Relaxed structures from a DFT study of the reaction O-H* + SiCl4 + MeNH2 → O-SiCl3* + MeNH2·HCl (first ligand exchange) on α-cristobalite SiO2(101) with 4.9 single silanols per nm²

They can include metastable forms, forms that only their symmetry keeps from distorting, and reference structures, such as a clean host or a free molecule. Many lattices were held, and may come from another functional. Learned potentials proposed many of the starting structures, and made any amorphous part.

A slab (1 C, 4 Cl, 21 H, 1 N, 64 O and 33 Si atoms), relaxed in r2SCAN+rVV10 with the first 40 atoms held:
124
Lattice="12.8567 0 0 -2.0524 12.6918 0 0 0 25" pbc="T T F"
H 7.08 2.814 6
H 3.353 5.987 6
H -0.375 9.16 6
H 8.755 12.333 6
H 1.73 0.184 6.474
H 10.859 3.357 6.474
H 7.132 6.53 6.474
H 3.405 9.703 6.474
O 5.86 1.102 7.332
O 2.133 4.275 7.332
O 11.262 7.448 7.332
O 7.535 10.621 7.332
Si 6.589 2.542 7.355
Si 2.862 5.715 7.355
Si -0.866 8.888 7.355
Si 8.264 12.061 7.355
Si 2.254 0.294 7.843
O 9.266 0.518 7.774
Si 11.383 3.467 7.843
O 5.539 3.691 7.774
Si 7.656 6.64 7.843
O 1.812 6.864 7.774
Si 3.929 9.813 7.843
O 10.942 10.037 7.774
O 0 2.816 7.898
O 9.129 5.989 7.898
O 5.402 9.162 7.898
O 1.675 12.335 7.898
Si 5.232 0.017 8.345
O 2.383 1.84 8.29
Si 1.505 3.19 8.345
O 11.512 5.013 8.29
Si 10.634 6.363 8.345
O 7.785 8.186 8.29
Si 6.907 9.536 8.345
O 4.058 11.358 8.29
O 7.806 2.577 8.414
O 4.078 5.75 8.414
O 0.351 8.923 8.414
O 9.48 12.096 8.414
Si 10.774 11.239 8.847
Si 9.108 1.72 8.853
O 10.408 2.678 8.865
Si 5.378 4.892 8.857
O 6.681 5.848 8.866
Si 1.652 8.067 8.857
O 2.956 9.021 8.867
O -0.772 12.186 8.869
O 5.274 0.64 9.831
O 1.529 3.823 9.828
O 10.665 7.002 9.825
O 6.923 10.178 9.825
O 10.503 10.669 10.333
O 8.941 1.143 10.353
O 5.19 4.325 10.36
O 1.459 7.518 10.366
O 0.091 2.131 11.237
O 9.192 5.329 11.221
O 5.484 8.495 11.235
O 1.731 11.694 11.249
Si 4.597 0.406 11.274
Si 0.869 3.555 11.273
Si 9.985 6.742 11.258
Si 6.261 9.917 11.268
O 3.597 1.632 11.581
O -0.156 4.76 11.612
O 8.962 7.945 11.592
O 5.234 11.113 11.621
Si 11.035 10.836 11.849
Si 9.411 1.36 11.889
Si 5.651 4.523 11.902
Si 1.916 7.718 11.91
O -0.352 10.189 11.955
O 10.879 0.748 12.165
O 7.13 3.921 12.154
O 3.393 7.119 12.153
O 9.516 2.926 12.27
O 5.758 6.088 12.294
O 2.013 9.279 12.329
Si 1.151 10.642 12.342
O -1.663 12.391 12.271
O 5.754 0.395 12.41
Si 12.438 1.097 12.387
O 2.019 3.562 12.407
Si 8.679 4.301 12.373
O 11.139 6.749 12.393
Si 4.944 7.478 12.385
O 7.426 9.937 12.389
Si -0.391 5.891 12.749
Si 8.737 9.062 12.745
O 8.342 0.588 12.822
Si 3.348 2.706 12.783
O 0.873 6.895 12.834
O 10.015 10.051 12.832
Si 5.046 12.249 12.762
O 4.613 3.727 12.851
O -0.155 1.772 13.847
O 8.911 5.001 13.831
O 5.158 8.188 13.839
O 1.268 11.296 13.827
H 0.935 12.195 13.95
H 0.765 1.757 14.155
O 3.045 1.938 14.162
H 9.821 4.965 14.162
O -0.744 5.179 14.173
H 6.071 8.219 14.163
O 8.395 8.332 14.161
O 4.88 11.579 14.233
H -0.344 4.319 14.348
H 8.715 7.429 14.282
H 4.706 10.63 14.268
H 6.373 2.112 14.423
H 3.842 1.555 14.756
H 5.274 0.081 15.166
Cl -0.774 8.912 15.197
N 5.001 0.987 15.547
C 6.147 1.911 15.472
Cl 2.512 8.713 15.671
H 5.878 2.86 15.939
H 7.046 1.514 15.952
H 4.747 0.822 16.516
Si 0.737 9.193 16.504
Cl 0.753 11.126 17.126
Cl 0.436 8.015 18.124

A slab (16 H, 64 O and 32 Si atoms), relaxed in r2SCAN+rVV10 with the first 40 atoms held:
112
Lattice="12.8567 0 0 -2.0524 12.6918 0 0 0 25" pbc="T T F"
H 7.08 2.814 6
H 3.353 5.987 6
H -0.375 9.16 6
H 8.755 12.333 6
H 1.73 0.184 6.474
H 10.859 3.357 6.474
H 7.132 6.53 6.474
H 3.405 9.703 6.474
O 5.86 1.102 7.332
O 2.133 4.275 7.332
O 11.262 7.448 7.332
O 7.535 10.621 7.332
Si 6.589 2.542 7.355
Si 2.862 5.715 7.355
Si -0.866 8.888 7.355
Si 8.264 12.061 7.355
Si 2.254 0.294 7.843
O 9.266 0.518 7.774
Si 11.383 3.467 7.843
O 5.539 3.691 7.774
Si 7.656 6.64 7.843
O 1.812 6.864 7.774
Si 3.929 9.813 7.843
O 10.942 10.037 7.774
O 0 2.816 7.898
O 9.129 5.989 7.898
O 5.402 9.162 7.898
O 1.675 12.335 7.898
Si 5.232 0.017 8.345
O 2.383 1.84 8.29
Si 1.505 3.19 8.345
O 11.512 5.013 8.29
Si 10.634 6.363 8.345
O 7.785 8.186 8.29
Si 6.907 9.536 8.345
O 4.058 11.358 8.29
O 7.806 2.577 8.414
O 4.078 5.75 8.414
O 0.351 8.923 8.414
O 9.48 12.096 8.414
Si 9.106 1.72 8.851
O 10.41 2.674 8.865
Si 5.38 4.894 8.851
O 6.681 5.849 8.866
Si 1.65 8.066 8.856
O 2.954 9.02 8.867
Si 10.776 11.239 8.851
O -0.772 12.189 8.868
O 5.264 0.633 9.836
O 1.545 3.812 9.835
O 10.674 7.014 9.818
O 6.91 10.178 9.826
O 8.913 1.147 10.347
O 5.197 4.312 10.349
O 10.536 10.679 10.347
O 1.448 7.498 10.356
O 0.112 2.104 11.228
O 9.225 5.326 11.203
Si 4.615 0.38 11.288
Si 0.881 3.53 11.273
Si 10.005 6.746 11.255
O 5.476 8.522 11.269
Si 6.264 9.938 11.284
O 1.752 11.669 11.279
O 3.594 1.598 11.609
O -0.145 4.727 11.62
O 8.98 7.94 11.601
O 5.256 11.147 11.645
Si 9.413 1.358 11.873
Si 5.698 4.537 11.873
Si 1.933 7.674 11.894
Si 11.057 10.83 11.871
O -0.329 10.188 12.001
O 10.878 0.714 12.088
O 7.166 3.917 12.118
O 3.409 7.059 12.097
O 9.559 2.924 12.247
O 5.803 6.099 12.25
O 2.037 9.23 12.319
O -1.652 12.387 12.308
O 5.762 0.4 12.424
Si 12.419 1.077 12.364
O 2.031 3.524 12.417
Si 8.715 4.296 12.353
O 11.168 6.743 12.379
Si 4.944 7.464 12.383
O 7.449 9.944 12.384
Si 1.189 10.601 12.37
Si 3.401 2.731 12.746
Si -0.38 5.868 12.749
O 8.36 0.614 12.837
O 4.651 3.748 12.831
O 0.898 6.855 12.834
Si 8.749 9.059 12.754
O 10.032 10.043 12.842
Si 5.065 12.276 12.801
O -0.259 1.792 13.823
O 8.933 4.998 13.81
O 5.084 8.105 13.866
O 1.364 11.206 13.867
H 1.134 12.128 14.02
O 3.175 1.989 14.189
H 9.838 4.961 14.157
O -0.746 5.154 14.168
H 5.978 8.263 14.197
O 8.403 8.333 14.166
H 0.59 1.661 14.261
H -0.407 4.261 14.307
H 8.696 7.421 14.281
O 4.959 11.638 14.28
H 4.313 10.938 14.42
H 3.877 2.077 14.839

A slab (3 Cl, 15 H, 64 O and 33 Si atoms), relaxed in r2SCAN+rVV10 with the first 40 atoms held:
115
Lattice="12.8567 0 0 -2.0524 12.6918 0 0 0 25" pbc="T T F"
H 7.08 2.814 6
H 3.353 5.987 6
H -0.375 9.16 6
H 8.755 12.333 6
H 1.73 0.184 6.474
H 10.859 3.357 6.474
H 7.132 6.53 6.474
H 3.405 9.703 6.474
O 5.86 1.102 7.332
O 2.133 4.275 7.332
O 11.262 7.448 7.332
O 7.535 10.621 7.332
Si 6.589 2.542 7.355
Si 2.862 5.715 7.355
Si -0.866 8.888 7.355
Si 8.264 12.061 7.355
Si 2.254 0.295 7.843
O 9.267 0.518 7.774
Si 11.383 3.467 7.843
O 5.539 3.691 7.774
Si 7.656 6.64 7.843
O 1.812 6.864 7.774
Si 3.929 9.813 7.843
O 10.941 10.037 7.774
O 0 2.816 7.898
O 9.129 5.989 7.898
O 5.402 9.162 7.898
O 1.675 12.335 7.898
Si 5.232 0.017 8.345
O 2.383 1.84 8.29
Si 1.505 3.19 8.345
O 11.512 5.013 8.29
Si 10.634 6.363 8.345
O 7.785 8.186 8.29
Si 6.907 9.536 8.345
O 4.058 11.358 8.29
O 7.806 2.577 8.414
O 4.078 5.75 8.414
O 0.351 8.923 8.414
O 9.481 12.096 8.414
Si 10.775 11.238 8.85
Si 9.107 1.719 8.854
O 10.409 2.676 8.864
Si 5.38 4.893 8.853
O 6.681 5.849 8.865
Si 1.651 8.064 8.851
O 2.952 9.023 8.868
O -0.772 12.187 8.868
O 5.245 0.637 9.84
O 1.528 3.831 9.823
O 10.668 7.013 9.819
O 6.931 10.181 9.821
O 1.458 7.477 10.346
O 10.532 10.663 10.339
O 8.928 1.148 10.354
O 5.194 4.326 10.356
O 0.115 2.13 11.24
O 9.221 5.325 11.211
O 5.463 8.516 11.22
Si 4.609 0.411 11.306
Si 0.867 3.566 11.265
Si 9.993 6.749 11.254
Si 6.258 9.93 11.261
O 1.731 11.703 11.284
O -0.17 4.759 11.604
O 8.961 7.942 11.591
O 5.244 11.137 11.602
O 3.608 1.63 11.658
Si 9.41 1.358 11.889
Si 5.683 4.547 11.886
Si 1.932 7.676 11.882
Si 11.033 10.837 11.866
O -0.352 10.185 12.015
O 10.883 0.745 12.13
O 7.153 3.931 12.129
O 3.41 7.083 12.128
O 9.532 2.924 12.27
O 5.801 6.113 12.263
O 2.034 9.247 12.257
Si 1.171 10.603 12.32
O -1.665 12.392 12.275
O 5.768 0.395 12.43
Si 12.435 1.097 12.38
O 2.032 3.613 12.385
Si 8.702 4.303 12.366
O 11.153 6.768 12.383
Si 4.953 7.482 12.367
O 7.419 9.931 12.386
Si -0.393 5.892 12.743
Si 8.729 9.056 12.747
O 8.354 0.584 12.83
Si 3.362 2.781 12.775
O 4.634 3.775 12.846
O 0.886 6.882 12.828
O 10.006 10.049 12.836
Si 5.058 12.241 12.781
O -0.188 1.786 13.838
O 8.929 5.017 13.816
O 5.157 8.189 13.823
O 1.32 11.26 13.802
H 0.715 1.741 14.186
O 2.981 2.143 14.22
H 9.83 4.961 14.168
O -0.754 5.183 14.164
H 6.061 8.181 14.17
O 8.38 8.322 14.157
H 4.86 10.56 14.247
O 4.887 11.524 14.219
H -0.364 4.32 14.345
H 8.707 7.422 14.281
H 3.6 1.565 14.682
Si 1.323 10.941 15.373
Cl 2.418 9.293 15.773
Cl -0.579 10.678 16.005
Cl 2.135 12.538 16.333

A slab (3 Cl, 15 H, 64 O and 33 Si atoms), relaxed in r2SCAN+rVV10 with the first 40 atoms held:
115
Lattice="12.8567 0 0 -2.0524 12.6918 0 0 0 25" pbc="T T F"
H 7.08 2.814 6
H 3.353 5.987 6
H -0.375 9.16 6
H 8.755 12.333 6
H 1.73 0.184 6.474
H 10.859 3.357 6.474
H 7.132 6.53 6.474
H 3.405 9.703 6.474
O 5.86 1.102 7.332
O 2.133 4.275 7.332
O 11.262 7.448 7.332
O 7.535 10.621 7.332
Si 6.589 2.542 7.355
Si 2.862 5.715 7.355
Si -0.866 8.888 7.355
Si 8.264 12.061 7.355
Si 2.254 0.295 7.843
O 9.267 0.518 7.774
Si 11.383 3.467 7.843
O 5.539 3.691 7.774
Si 7.656 6.64 7.843
O 1.812 6.864 7.774
Si 3.929 9.813 7.843
O 10.941 10.037 7.774
O 0 2.816 7.898
O 9.129 5.989 7.898
O 5.402 9.162 7.898
O 1.675 12.335 7.898
Si 5.232 0.017 8.345
O 2.383 1.84 8.29
Si 1.505 3.19 8.345
O 11.512 5.013 8.29
Si 10.634 6.363 8.345
O 7.785 8.186 8.29
Si 6.907 9.536 8.345
O 4.058 11.358 8.29
O 7.806 2.577 8.414
O 4.078 5.75 8.414
O 0.351 8.923 8.414
O 9.481 12.096 8.414
Si 9.108 1.722 8.85
O 10.41 2.677 8.865
Si 5.378 4.891 8.854
O 6.68 5.848 8.865
Si 1.65 8.066 8.857
O 2.955 9.02 8.867
Si 10.777 11.238 8.851
O -0.772 12.189 8.867
O 5.258 0.641 9.832
O 1.535 3.835 9.822
O 10.669 7.012 9.818
O 6.915 10.159 9.835
O 5.186 4.303 10.348
O 10.54 10.67 10.344
O 8.931 1.158 10.354
O 1.448 7.513 10.363
O 0.107 2.143 11.227
O 9.175 5.356 11.201
Si 9.978 6.764 11.248
Si 4.586 0.398 11.274
Si 0.867 3.575 11.262
O 5.452 8.531 11.298
Si 6.259 9.933 11.29
O 1.739 11.678 11.26
O 3.569 1.609 11.595
O -0.169 4.768 11.593
O 8.966 7.977 11.574
O 5.267 11.17 11.611
Si 9.42 1.396 11.881
Si 5.658 4.52 11.884
Si 1.914 7.692 11.906
Si 11.045 10.853 11.871
O -0.341 10.215 12.031
O 10.881 0.771 12.143
O 7.136 3.918 12.132
O 3.385 7.076 12.129
O 5.767 6.088 12.247
O 9.536 2.962 12.253
O 2.02 9.252 12.336
O -1.668 12.414 12.271
O 5.748 0.424 12.403
Si 12.437 1.118 12.377
O 2.026 3.605 12.391
Si 8.676 4.326 12.357
O 11.129 6.758 12.384
Si 4.926 7.459 12.407
O 7.427 9.949 12.41
Si 1.181 10.63 12.367
Si 3.341 2.731 12.746
Si -0.409 5.89 12.741
Si 5.054 12.31 12.734
O 8.354 0.634 12.831
O 4.614 3.725 12.834
O 0.859 6.889 12.836
Si 8.743 9.071 12.752
O 10.012 10.073 12.841
O -0.18 1.818 13.83
O 8.904 5.04 13.808
O 1.33 11.388 13.804
O 5.089 8.074 13.896
H 0.73 1.784 14.162
O 2.991 1.992 14.155
H 9.807 4.989 14.155
O -0.768 5.159 14.152
H 8.697 7.381 14.221
H 5.985 8.203 14.236
O 8.436 8.309 14.154
O 4.857 11.582 14.165
H 3.335 1.098 14.277
H -0.416 4.271 14.294
H 1.732 10.903 14.536
Si 4.904 11.301 15.73
Cl 3.272 10.192 16.243
Cl 6.571 10.273 16.213
Cl 6.898 0.352 16.755

A slab (3 Cl, 15 H, 64 O and 33 Si atoms), relaxed in r2SCAN+rVV10 with the first 40 atoms held:
115
Lattice="12.8567 0 0 -2.0524 12.6918 0 0 0 25" pbc="T T F"
H 7.08 2.814 6
H 3.353 5.987 6
H -0.375 9.16 6
H 8.755 12.333 6
H 1.73 0.184 6.474
H 10.859 3.357 6.474
H 7.132 6.53 6.474
H 3.405 9.703 6.474
O 5.86 1.102 7.332
O 2.133 4.275 7.332
O 11.262 7.448 7.332
O 7.535 10.621 7.332
Si 6.589 2.542 7.355
Si 2.862 5.715 7.355
Si -0.866 8.888 7.355
Si 8.264 12.061 7.355
Si 2.254 0.295 7.843
O 9.267 0.518 7.774
Si 11.383 3.467 7.843
O 5.539 3.691 7.774
Si 7.656 6.64 7.843
O 1.812 6.864 7.774
Si 3.929 9.813 7.843
O 10.941 10.037 7.774
O 0 2.816 7.898
O 9.129 5.989 7.898
O 5.402 9.162 7.898
O 1.675 12.335 7.898
Si 5.232 0.017 8.345
O 2.383 1.84 8.29
Si 1.505 3.19 8.345
O 11.512 5.013 8.29
Si 10.634 6.363 8.345
O 7.785 8.186 8.29
Si 6.907 9.536 8.345
O 4.058 11.358 8.29
O 7.806 2.577 8.414
O 4.078 5.75 8.414
O 0.351 8.923 8.414
O 9.481 12.096 8.414
Si 10.775 11.238 8.85
Si 9.108 1.72 8.854
O 10.409 2.677 8.865
Si 5.379 4.893 8.853
O 6.681 5.848 8.865
Si 1.651 8.064 8.852
O 2.952 9.023 8.868
O -0.772 12.187 8.869
O 5.246 0.635 9.841
O 1.526 3.832 9.823
O 10.67 7.012 9.819
O 6.928 10.181 9.822
O 1.461 7.476 10.346
O 10.53 10.665 10.339
O 8.932 1.152 10.355
O 5.192 4.324 10.355
O 0.12 2.127 11.241
O 9.221 5.324 11.206
O 5.461 8.516 11.221
Si 4.609 0.409 11.305
Si 0.868 3.565 11.266
Si 9.993 6.747 11.253
Si 6.256 9.929 11.263
O 1.73 11.701 11.287
O -0.171 4.755 11.609
O 8.961 7.941 11.588
O 5.244 11.136 11.61
O 3.608 1.629 11.654
Si 9.412 1.361 11.891
Si 5.683 4.544 11.885
Si 1.932 7.674 11.884
Si 11.032 10.835 11.867
O -0.354 10.183 12.013
O 10.886 0.748 12.135
O 7.153 3.929 12.125
O 3.409 7.083 12.135
O 9.533 2.927 12.273
O 5.8 6.11 12.259
O 2.033 9.246 12.258
Si 1.168 10.6 12.321
O -1.666 12.39 12.28
O 5.767 0.396 12.431
Si 12.438 1.097 12.383
O 2.035 3.614 12.383
Si 8.701 4.305 12.363
O 11.15 6.766 12.384
Si 4.954 7.481 12.368
O 7.419 9.928 12.386
Si -0.394 5.891 12.745
Si 8.729 9.053 12.746
O 8.354 0.588 12.83
Si 3.363 2.778 12.773
O 4.637 3.769 12.847
O 0.884 6.882 12.828
O 10.005 10.046 12.836
Si 5.059 12.245 12.785
O -0.182 1.785 13.842
O 8.923 5.026 13.811
O 5.163 8.18 13.825
O 1.313 11.252 13.808
H 0.724 1.747 14.183
O 2.977 2.136 14.215
H 9.823 4.97 14.166
O -0.755 5.188 14.169
H 6.071 8.18 14.166
O 8.382 8.313 14.153
O 4.893 11.54 14.229
H 8.689 7.403 14.26
H 4.84 10.578 14.266
H -0.362 4.327 14.355
H 3.584 1.54 14.67
Si 1.307 10.891 15.371
Cl 2.503 9.308 15.75
Cl -0.582 10.481 15.961
Cl 1.994 12.515 16.381

A slab (3 Cl, 15 H, 64 O and 33 Si atoms), relaxed in r2SCAN+rVV10 with the first 40 atoms held:
115
Lattice="12.8567 0 0 -2.0524 12.6918 0 0 0 25" pbc="T T F"
H 7.08 2.814 6
H 3.353 5.987 6
H -0.375 9.16 6
H 8.755 12.333 6
H 1.73 0.184 6.474
H 10.859 3.357 6.474
H 7.132 6.53 6.474
H 3.405 9.703 6.474
O 5.86 1.102 7.332
O 2.133 4.275 7.332
O 11.262 7.448 7.332
O 7.535 10.621 7.332
Si 6.589 2.542 7.355
Si 2.862 5.715 7.355
Si -0.866 8.888 7.355
Si 8.264 12.061 7.355
Si 2.254 0.294 7.843
O 9.266 0.518 7.774
Si 11.383 3.467 7.843
O 5.539 3.691 7.774
Si 7.656 6.64 7.843
O 1.812 6.864 7.774
Si 3.929 9.813 7.843
O 10.942 10.037 7.774
O 0 2.816 7.898
O 9.129 5.989 7.898
O 5.402 9.162 7.898
O 1.675 12.335 7.898
Si 5.232 0.017 8.345
O 2.383 1.84 8.29
Si 1.505 3.19 8.345
O 11.512 5.013 8.29
Si 10.634 6.363 8.345
O 7.785 8.186 8.29
Si 6.907 9.536 8.345
O 4.058 11.358 8.29
O 7.806 2.577 8.414
O 4.078 5.75 8.414
O 0.351 8.923 8.414
O 9.48 12.096 8.414
Si 10.775 11.238 8.85
Si 9.108 1.719 8.855
O 10.409 2.676 8.865
Si 5.379 4.894 8.853
O 6.681 5.849 8.866
Si 1.652 8.065 8.852
O 2.953 9.023 8.868
O -0.772 12.187 8.869
O 5.247 0.636 9.841
O 1.525 3.829 9.824
O 10.668 7.012 9.82
O 6.931 10.184 9.819
O 1.463 7.481 10.349
O 10.531 10.663 10.339
O 8.93 1.148 10.354
O 5.192 4.328 10.356
O 0.108 2.134 11.25
O 9.219 5.327 11.214
O 5.463 8.518 11.216
Si 4.606 0.413 11.304
Si 0.864 3.568 11.268
Si 9.992 6.751 11.256
Si 6.255 9.933 11.257
O 1.723 11.707 11.283
O -0.167 4.765 11.607
O 8.961 7.946 11.59
O 5.24 11.139 11.597
O 3.609 1.636 11.651
Si 9.407 1.357 11.89
Si 5.681 4.549 11.887
Si 1.934 7.684 11.885
Si 11.03 10.837 11.867
O -0.355 10.185 12.019
O 10.88 0.743 12.137
O 7.151 3.932 12.128
O 3.411 7.092 12.138
O 9.528 2.923 12.269
O 5.8 6.115 12.262
O 2.034 9.256 12.26
Si 1.166 10.608 12.323
O -1.667 12.393 12.274
O 5.762 0.393 12.432
Si 12.431 1.097 12.387
O 2.031 3.614 12.386
Si 8.699 4.303 12.366
O 11.151 6.771 12.386
Si 4.957 7.488 12.368
O 7.417 9.937 12.382
Si -0.392 5.899 12.746
Si 8.724 9.06 12.744
O 8.348 0.584 12.83
Si 3.362 2.782 12.774
O 4.634 3.777 12.847
O 0.885 6.891 12.829
O 10.003 10.051 12.837
Si 5.054 12.24 12.779
O 8.923 5.013 13.818
O 5.17 8.195 13.822
O 1.311 11.27 13.804
O -0.192 1.773 13.85
H 0.71 1.726 14.199
O 2.984 2.139 14.217
H 9.822 4.954 14.173
O -0.751 5.196 14.17
H 6.078 8.189 14.162
O 8.365 8.328 14.153
H 4.87 10.554 14.242
O 4.883 11.518 14.215
H 8.706 7.435 14.289
H -0.331 4.353 14.376
H 3.611 1.572 14.683
Si 1.324 10.98 15.38
Cl 2.384 9.312 15.794
Cl -0.576 10.776 16.041
Cl 2.181 12.572 16.31

A slab (3 Cl, 15 H, 64 O and 33 Si atoms), relaxed in r2SCAN+rVV10 with the first 40 atoms held:
115
Lattice="12.8567 0 0 -2.0524 12.6918 0 0 0 25" pbc="T T F"
H 7.08 2.814 6
H 3.353 5.987 6
H -0.375 9.16 6
H 8.755 12.333 6
H 1.73 0.184 6.474
H 10.859 3.357 6.474
H 7.132 6.53 6.474
H 3.405 9.703 6.474
O 5.86 1.102 7.332
O 2.133 4.275 7.332
O 11.262 7.448 7.332
O 7.535 10.621 7.332
Si 6.589 2.542 7.355
Si 2.862 5.715 7.355
Si -0.866 8.888 7.355
Si 8.264 12.061 7.355
Si 2.254 0.295 7.843
O 9.267 0.518 7.774
Si 11.383 3.467 7.843
O 5.539 3.691 7.774
Si 7.656 6.64 7.843
O 1.812 6.864 7.774
Si 3.929 9.813 7.843
O 10.941 10.037 7.774
O 0 2.816 7.898
O 9.129 5.989 7.898
O 5.402 9.162 7.898
O 1.675 12.335 7.898
Si 5.232 0.017 8.345
O 2.383 1.84 8.29
Si 1.505 3.19 8.345
O 11.512 5.013 8.29
Si 10.634 6.363 8.345
O 7.785 8.186 8.29
Si 6.907 9.536 8.345
O 4.058 11.358 8.29
O 7.806 2.577 8.414
O 4.078 5.75 8.414
O 0.351 8.923 8.414
O 9.481 12.096 8.414
Si 9.106 1.721 8.848
Si 5.377 4.893 8.848
Si 10.777 11.239 8.847
O 10.409 2.675 8.867
O 6.681 5.846 8.867
Si 1.651 8.066 8.855
O 2.955 9.021 8.866
O -0.772 12.188 8.868
O 5.278 0.642 9.83
O 1.532 3.808 9.84
O 10.67 7.002 9.824
O 6.935 10.159 9.837
O 8.909 1.147 10.344
O 5.17 4.304 10.337
O 10.535 10.665 10.337
O 1.458 7.505 10.356
O 9.244 5.31 11.239
Si 4.633 0.372 11.279
O 0.134 2.116 11.273
Si 0.902 3.542 11.303
Si 10.041 6.72 11.277
O 5.542 8.465 11.28
Si 6.311 9.885 11.297
O 1.8 11.649 11.254
O 3.613 1.574 11.624
O 9.002 7.909 11.637
O -0.112 4.74 11.676
O 5.295 11.088 11.665
Si 5.717 4.482 11.85
Si -1.75 10.833 11.839
Si 9.45 1.334 11.858
Si 1.978 7.68 11.883
O -0.286 10.171 11.937
O 10.905 0.663 12.028
O 7.186 3.834 12.007
O 3.448 7.034 12.047
O 9.582 2.889 12.272
Si 8.713 4.245 12.344
O 5.847 6.039 12.258
O 2.096 9.236 12.31
Si 1.223 10.59 12.347
O -1.605 12.384 12.27
O 5.804 0.389 12.399
Si 12.432 1.057 12.369
O 2.07 3.514 12.427
O 11.206 6.725 12.389
Si 4.98 7.403 12.377
O 7.487 9.889 12.412
O 8.407 0.568 12.827
Si 3.423 2.705 12.77
O 4.696 3.698 12.832
Si -0.318 5.896 12.804
O 0.951 6.89 12.843
Si 8.828 9.056 12.759
O 10.095 10.052 12.839
Si 5.094 12.26 12.753
O 8.93 4.849 13.838
O 1.327 11.222 13.837
O 12.494 1.681 13.862
O 5.084 8.016 13.872
H 8.667 5.76 14.013
H 0.922 12.083 13.993
H 0.481 1.991 14.209
O 3.177 1.982 14.21
H 5.958 8.187 14.238
O 8.604 8.29 14.188
O 4.909 11.576 14.212
O -0.486 5.279 14.288
H 11.558 4.791 14.459
H 3.945 1.82 14.769
H 9.057 8.637 14.96
Si 4.749 11.871 15.773
Cl 6.032 1.056 16.045
Cl 3.535 10.51 16.617
Cl 6.568 11.811 16.661
